First-principles data

Si: the Si(001) surface with 1 Ge, 4 O and 1 H added, and 1 Si removed, structure 6da6ae; PBEsol; energy from the start -1.26 eV